Calculated properties

According to CCSD(T)//ωB97X-D3(BJ), the dissociative (e, 2e) ionisation of an isolated Zn(allyl) molecule into allyl⁺ and atomic zinc (remark: not checked against measurements) has a thermochemical threshold energy at 0 K of 8.24 eV.

According to DFT-r2SCAN, an In atom (bonded to 5 O; 3.38 Å from the defect) at interstitial H (charge -1; as H on metal; nearest metals Zn at 1.6 Å, Zn at 1.7 Å, In at 3.2 Å, In at 3.4 Å and Zn at 3.4 Å) in a-InGaZnO₄ (low density, 5.53 g/cc) (remark: such values missed their lab check, which had only other elements; a learned potential made the glass; usually not the lowest form at this charge) has a quadrupole coupling C_Q of ¹¹⁵In of 295 MHz and a field-gradient asymmetry η of 0.82.

At the LC-ωPBE-D3(BJ)/SMD//B3LYP-D4 level, Ge–Si bond cleavage in Ge(SiH₃)(OH)₂-SiH₃ (a cluster model of SiGe) by aqueous F⁻ in the presence of NH₄⁺ (associative route in 1 M pre-associated etchant with 3 extra explicit solvent waters) (remark: this method missed its lab check; ωB97M-V's barriers for Ge and SiGe are far above those from measured etch rates) shows a Gibbs energy barrier at 25 °C (largest rise from the reactants or any minimum reached first) of 145.9 kJ/mol and a log10 of the Eyring rate per bond in s⁻¹ (25 °C, 1 mol/L of preassociated etchant) of -12.8.

According to HSE06 ΔSCF on r²SCAN+rVV10 geometries, a W atom (in F5W; bonded to 5 F, and to O of the surface) of reacted WF6 (split into F5W (on O) and F (on Si)) on dried amorphous SiO₂ surface with strained, exposed Si and a free OH density of 1.4 nm⁻² (surface coverage 0.69 nm⁻²) (remark: its lab check passed, but had no case like this; one small patch, and a learned potential made the glass; the surface is metastable, as it has a lower form; its calibration, in a metal, may not carry over; other products may be lower; less sure, as electrons probably drifted into a level that the hole pulls down; functionals disagree widely; less sure for a transition metal in a compound) has a core-level W 4f7/2 binding energy (from the vacuum level of the adsorbate-free surface, calibrated to one measured line) of 44.81 eV.

According to rev-vdW-DF2, NH on clean TiN(100) (0.86 intact molecules per nm²) (remark: the same calculation in r2SCAN+rVV10 missed its lab check; the program warned about an electronic state; a bond of the surface opens) has an adsorption energy (negative if bound) of -3.96 eV.

According to PBEsol ΔSCF on r²SCAN+rVV10 geometries, a surface Ti atom (bonded to 4 O, and to 2 F of the adsorbate; 1.6 Å below the adsorbate-free surface's top heavy atom; one of 2 alike) beside reacted MoF6 (split into F5MoO (with O from the slab, on Ti) and F (on Ti)) on anatase TiO₂(001) hydroxylated to 4.7 terminal OH groups/nm² (surface coverage 0.78 nm⁻²) (remark: its lab check passed, but had no case like this; the real surface's full reconstruction is left out; other products may be lower; less sure for a transition metal in a compound) has a core-level Ti 2p3/2 binding-energy shift (relative to the substrate's own line) of 0.22 eV.

According to optB88-vdW//rev-vdW-DF2, the reaction Hf(N(CH3)2)2(NH)* → Hf(HN(CH3)2)(N(CH3)2)N* on Hf/N-terminated HfN(100) (remark: this method puts whole depositions too far uphill; the program warned about an electronic state) has a reaction energy (each species adsorbed separately) of 1.21 eV.

At the optB88-vdW//rev-vdW-DF2 level, Rh(CH₂CHCH₂)(CO)₂* + O* -> Rh(CO)₂* + CH₂CHCH₂O* on Rh (111) (remark: the same calculation in rev-vdW-DF2 missed its lab check; the saddle is only one stage's, and another may be higher; DFT didn't follow the whole path) shows an activation barrier from the separately adsorbed reactants of 1.61 eV.

At the r²SCAN+rVV10 level, NH₂/Si(111):CH₃, with each top-layer Si bonded to a single CH₃ (coverage 0.87 per nm², reacted: its N on 2 Si, inserted into a surface bond, and in the surface 1 Si-Si bond opened) (remark: not checked against measurements; electrons probably enter the slab's conduction band, so it's sensitive to the cell and method; other products may be lower) shows a reactive adsorption energy from the gas (negative if exothermic) of -0.70 eV.

At the RPBE//rev-vdW-DF2 level, the reaction Ru(dmbd)(CO)3* → Ru(CO)3* + dmbd* on Ru(0001) precovered with 7.5 H per nm² (1.59 nm² cell, dmbd: 2,3-dimethylbutadiene) (remark: a ligand is bound by another atom than usual; DFT didn't follow the whole path) shows an activation barrier from the adsorbed reactant of 1.29 eV.

According to DFT-HSE06, the Tiᵢ defect in o-hafnium oxide [Pca2₁] (remark: a lower state may be missing; less sure for a partly filled d or f shell; the host's gap may be too narrow; this method missed its lab check) has a transition level above valence band (+4/+3) of 2.64 eV, a transition level below conduction band (+4/+3) of 3.43 eV, a transition level above valence band (+3/+2) of 3.31 eV, a transition level below conduction band (+3/+2) of 2.76 eV, a transition level above valence band (+2/+1) of 4.37 eV and a transition level below conduction band (+2/+1) of 1.71 eV.

At the DFT-HSE06 level, the N_Ga defect in gallium nitride (charge +1, spin 1/2, about C3v symmetry, nucleus: Ga with 4 N at 1.95 to 1.97 Å, 5.57 Å from the atom with the most spin) (remark: the isotropic part lacks core polarization) shows an isotropic ⁶⁹Ga hyperfine coupling a of -3.18 MHz and an axial ⁶⁹Ga hyperfine coupling b (A∥ = a + 2b) of 0.19 MHz.